Q: What does N12 give for ordered W0.2Mo0.8S0.8Se1.2 (Cm, no. 8)?
A: The harmonic average of the effective mass of holes over crystal directions is 0.889 m₀.

Task: estimate the vdW-DF-cx result for Sr5N2Se2 (C2/m, no. 12).
Answer: harmonic average of the effective mass of holes over crystal directions 1.613 m₀

Task: estimate the LDA result for the rubidium sodium cadmium oxide RbNaCdO2 (C2/c, no. 15).
Answer: harmonic average of the effective mass of holes over crystal directions 1.028 m₀

Task: estimate the GGA-PBEsol result for Cd2Zn4STe5 (Cm).
Answer: harmonic average of the effective mass of holes over crystal directions 0.183 m₀

Q: What does MGGAC give for RbSeS2 (P1)?
A: The harmonic average of the effective mass of holes over crystal directions is 1.320 m₀.

Task: estimate the mBJ result for the calcium yttrium oxide CaY2O4 (Cmcm, no. 63) (remark: doubtful).
Answer: harmonic average of the effective mass of holes over crystal directions 1.661 m₀

Q: What does GGA-PBEsol give for BeMg2TeSeS (Cm) (remark: doubtful)?
A: The harmonic average of the effective mass of holes over crystal directions is 0.529 m₀.

Task: estimate the rVV10 result for ordered MoSe0.5Te1.5 (Cm, no. 8).
Answer: harmonic average of the effective mass of holes over crystal directions 1.411 m₀, G_VRH 26.68 GPa, VRH Young's modulus 65.82 GPa and polycrystalline Poisson's ratio ν (Hill average) 0.233

Task: estimate the LDA (VWN) result for the zirconium selenide ZrSe2 (P6_3mc, no. 186).
Answer: harmonic average of the effective mass of holes over crystal directions 0.244 m₀

Q: What does r2SCAN+SOC give for CaRbBrI2 (P2_1/m, no. 11)?
A: The harmonic average of the effective mass of holes over crystal directions is 1.354 m₀.

Q: What does LDA give for TiP2S6 (R3, no. 146)?
A: The harmonic average of the effective mass of holes over crystal directions is 1.225 m₀.

Q: What does PBEsol+D3(BJ) give for Cd4SeTe3 (Amm2) (remark: doubtful: the gap is so narrow that the bands may be inverted)?
A: The harmonic average of the effective mass of holes over crystal directions is 0.121 m₀.

Task: estimate the GGA-PBEsol result for the calcium magnesium sulfide Ca2MgS3 (Immm, no. 71).
Answer: harmonic average of the effective mass of holes over crystal directions 0.494 m₀, median of the energy distribution of optical transitions 6.198 eV, G_VRH 42.80 GPa, VRH Young's modulus 105.5 GPa, polycrystalline Poisson's ratio ν (Hill average) 0.233 and aggregate compressional wave velocity VP 6.778 km/s

Q: What does optB86b-vdW give for the magnesium zirconium oxide Mg2ZrO4 (C2/m, no. 12)?
A: The harmonic average of the effective mass of holes over crystal directions is 0.983 m₀.

Task: estimate the r²SCAN result for Sn2SiGe3Se12 (P1, no. 1) (remark: doubtful).
Answer: harmonic average of the effective mass of holes over crystal directions 0.903 m₀

Q: What does MS1 give for NbVO5 (P21/m)?
A: The harmonic average of the effective mass of holes over crystal directions is 2.136 m₀.